Simulation summary

The reaction O-H* + Ru(EtCp)2 → O-Ru(EtCp)* + EtCpH (Ru(EtCp)2 = bis(ethylcyclopentadienyl)ruthenium) at a full inhibitor layer of (diethylamino)trimethylsilane (bound by SiMe3(NEt2) + H* → SiC3H9* + C4H11N; 2.8 per nm²), less one molecule per cell, on amorphous SiO2 with 4.1 OH per nm² (1.45 nm² cell, gas at 10 Pa) was studied in transition-state theory on optB88-vdW//r2SCAN+rVV10 (remark: not checked against measurements; one patch of a glass that a learned potential made; the slab has a lower form; with estimated vibrations), where its log10 of the site-normalised net rate (s⁻¹) at 150 °C, parallel reactions not considered equals -18.4, its log10 of the site-normalised net rate (s⁻¹) at 250 °C, parallel reactions not considered equals -15.5 and its log10 of the site-normalised net rate (s⁻¹) at 350 °C, parallel reactions not considered equals -13.5.
The reaction HfCp(NMe2)3 → Hf(C5H5)(NMe2)2* + NMe2* (HfCp(NMe2)3 = (cyclopentadienyl)tris(dimethylamido)hafnium) at a full inhibitor layer of 1-hexyne (bound by BuCCH → C6H9* + ½ H2; 6.3 per nm²), less one molecule per cell, on bare ruthenium(0001) (supercell area 1.57 nm², p_gas = 10 Pa) was studied in transition-state theory on r2SCAN+rVV10 (remark: not checked against measurements; a structure isn't fully relaxed; a surface atom is drawn up, over an unknown barrier; from a constrained structure, not a true saddle; the final products' energy is unknown; with estimated vibrations), where its log10 of the site-normalised net rate (s⁻¹) at 150 °C, parallel reactions not considered equals -81.1, its log10 of the site-normalised net rate (s⁻¹) at 250 °C, parallel reactions not considered equals -67.0 and its log10 of the site-normalised net rate (s⁻¹) at 350 °C, parallel reactions not considered equals -57.3.
The reaction C3H9OSi* + H2O → C3H10OSi + OH* at a full inhibitor layer of (dimethylamino)trimethylsilane (bound by SiMe3(NMe2) + H* → SiC3H9* + C2H7N; 2.7 per nm²) on amorphous Al2O3 with 7.2 OH per nm² (1.11 nm² cell, gas at 10 Pa) was studied in transition-state theory on HSE06-D3(BJ)//r2SCAN+rVV10 (remark: r2SCAN+rVV10 missed its lab check on layers' densities and losses; a higher saddle may lie on the way; one patch of a glass that a learned potential made; other bonds change too; the slab has a lower form), where its log10 of the site-normalised net rate (s⁻¹) at 150 °C, parallel reactions not considered equals -6.4, its log10 of the site-normalised net rate (s⁻¹) at 250 °C, parallel reactions not considered equals -5.1, its log10 of the site-normalised net rate (s⁻¹) at 350 °C, parallel reactions not considered equals -4.2 and its log10 of the site-normalised net rate (s⁻¹) at 450 °C, parallel reactions not considered equals -3.5.
Within transition-state theory on optB88-vdW//r2SCAN+rVV10, the reaction O-H* + HfCp2Me2 → O-Hf(C5H5)2Me* + CH4 (HfCp2Me2 = bis(cyclopentadienyl)dimethylhafnium) at a full inhibitor layer of (dimethylamino)trimethylsilane (bound by SiMe3(NMe2) + H* → SiC3H9* + C2H7N; 2.5 per nm²), less one molecule per cell, on amorphous HfO2 with 6.7×10¹⁴ OH/cm² (supercell area 1.19 nm², p_gas = 10 Pa) (remark: not checked against measurements; one patch of a glass that a learned potential made; with estimated vibrations) is found to have a log10 of the site-normalised net rate (s⁻¹) at 150 °C, parallel reactions not considered of -2.8, a log10 of the site-normalised net rate (s⁻¹) at 250 °C, parallel reactions not considered of -2.4 and a log10 of the site-normalised net rate (s⁻¹) at 350 °C, parallel reactions not considered of -2.5.
Within transition-state theory on optB88-vdW//r2SCAN+rVV10, the reaction [C4H7O2]* + Mo(CO)6 → [C4H7O2]Mo(CO)5* + CO at a full inhibitor layer of butanoic acid (bound by nPrCOOH + NH2* → C4H7O2* + NH3; 4.3 per nm²), less one molecule per cell, on amorphous Si3N4 with 4.3×10¹⁴ cm⁻² NH2 and 4.3×10¹⁴ cm⁻² NH (supercell area 1.16 nm², p_gas = 10 Pa) (remark: not checked against measurements; its edge-sharing tetrahedra may be unusually reactive; one patch of a glass that a learned potential made; the slab has a lower form; with estimated vibrations) is found to have a log10 of the site-normalised net rate (s⁻¹) at 150 °C, parallel reactions not considered of -7.1, a log10 of the site-normalised net rate (s⁻¹) at 250 °C, parallel reactions not considered of -5.8 and a log10 of the site-normalised net rate (s⁻¹) at 350 °C, parallel reactions not considered of -4.9.
The reaction Ru(EtCp)(dmpd) → Ru(EtCp)* + dmpd* (Ru(EtCp)(dmpd) = (2,4-dimethylpentadienyl)(ethylcyclopentadienyl)ruthenium) at a full inhibitor layer of acetylacetone (enol) (bound by Hacac → C5H7O2* + ½ H2; 3.4 per nm²) on bare TiN(100) (1.78 nm² cell, gas at 10 Pa) was studied in transition-state theory on r2SCAN+rVV10 (remark: not checked against measurements; a surface atom is drawn up, over an unknown barrier; from a constrained structure, not a true saddle; its electronic state is in doubt; the final products' energy is unknown; with estimated vibrations), where its log10 of the site-normalised net rate (s⁻¹) at 150 °C, parallel reactions not considered equals -80.2, its log10 of the site-normalised net rate (s⁻¹) at 250 °C, parallel reactions not considered equals -65.2 and its log10 of the site-normalised net rate (s⁻¹) at 350 °C, parallel reactions not considered equals -54.9.
Within transition-state theory on optB88-vdW//r2SCAN+rVV10, the reaction HfCp2Me2 → Hf(C5H5)2Me* + Me* (HfCp2Me2 = bis(cyclopentadienyl)dimethylhafnium) at a full inhibitor layer of trimethoxy(propyl)silane (bound by Si(nPr)(OMe)3 → SiC5H13O2* + CH2O* + ½ H2; 2.0 per nm²), less one molecule per cell, on bare W(110) (1.48 nm² cell, gas at 10 Pa) (remark: not checked against measurements; from a constrained structure, not a true saddle; the product can fall back, so it assumes a further step that takes 1 s; the reference layer relaxed to a lower form; the true top may be higher; with estimated vibrations) is found to have a log10 of the site-normalised net rate (s⁻¹) at 150 °C, parallel reactions not considered of -10.7, a log10 of the site-normalised net rate (s⁻¹) at 250 °C, parallel reactions not considered of -8.8 and a log10 of the site-normalised net rate (s⁻¹) at 350 °C, parallel reactions not considered of -9.7.
Within transition-state theory on r2SCAN+rVV10, the reaction Mo(CO)6 → Mo(CO)5* + CO* at a full inhibitor layer of 1,3-dimethylimidazol-2-ylidene (bound by IMe → C5H7N2* + ½ H2; 2.6 per nm²) on bare molybdenum(110) (supercell area 1.54 nm², p_gas = 10 Pa) (remark: not checked against measurements; an unconfirmed saddle; the inhibitors move aside, over an unknown barrier; with estimated vibrations) is found to have a log10 of the site-normalised net rate (s⁻¹) at 150 °C, parallel reactions not considered of -14.5, a log10 of the site-normalised net rate (s⁻¹) at 250 °C, parallel reactions not considered of -12.4 and a log10 of the site-normalised net rate (s⁻¹) at 350 °C, parallel reactions not considered of -11.0.